DFT results

With PBE, we obtain for BiTaS2Se2 (space group Cm) a DOS within ~0.2 eV of EF of 0.270 states/eV per atom.
With PBE, we obtain for PdCuSn8 (space group C222, #21) (-1.2% uniaxial strain along [100]) a DOS within ~0.2 eV of EF of 0.417 states/eV per atom and a uniaxial stress (tension positive) of -0.637 GPa.
With PBEsol, we obtain for CsCl-type TaMo (remark: doubtful: the average over energy may be far from the value at the Fermi level itself, and can even change the other way) a DOS within ~0.4 eV of EF of 0.739 states/eV per atom.
Calculations on titanium(IV) oxide (TiO2) (space group Pnma, #62) with GFN1-xTB (tight binding) (remark: doubtful: it relaxed to a cell whose proportions differ from the given one's by over 8%) yield a wavenumber of the lowest-lying optical phonon at the Brillouin zone centre (negative if imaginary) of 17.03 1/cm.
Calculations on NaLaHf2O6 (space group P4/mmm) with r2SCAN (remark: doubtful) yield a harmonic mean of the directional hole effective masses of 1.671 m_e.
Calculations on BaPbZr2O6 (space group Pmm2) (-1% biaxial strain in the (001) plane) with PBEsol yield a length of lattice vector a of 4.123 angstrom, a b-axis lattice constant of 8.241 angstrom, a c-axis lattice parameter of 4.238 angstrom, a crystallographic density Dx of 7.183 g cm⁻³, a ⟨dNN⟩ of 2.167 angstrom and a d_min(Ba–first shell) of 2.825 angstrom.
Calculations on tungstia (WO3) (space group P4/ncc, #130) (at 8 GPa) with HSE06@PBE yield a theoretical electronic band gap of 3.0 eV. When WO3 (phase not stated) at ambient pressure is measured, the band gap is 2.8 eV (orthorhombic).
Calculations on ordered Sn0.5Ge1.5SiN4 (space group Pm, #6) with PBE (remark: doubtful: it includes the strain energy of another functional's geometry) yield a heat of formation of -0.2 eV atom⁻¹.
With PBEsol, we obtain for polar orthorhombic hafnium(IV) oxide (space group Pca21, #29) (at 7.5 GPa) a harmonic mean of the directional hole effective masses of 2.066 m_e.
With MACE-MPA-0 (machine-learned potential), we obtain for Pd2RuPtGe4 (space group Pm, #6) a bulk modulus B0 of 133 GPa.
Calculations on In2GaP3 (space group Imm2, #44) (+0.75% uniaxial strain along [100]) with PBE+SOC yield a CBM effective mass of 0.08 m_e.
With PBE, we obtain for cubic perovskite cesium calcium tribromide (remark: doubtful) a harmonic mean of the directional hole effective masses of 1.443 m_e.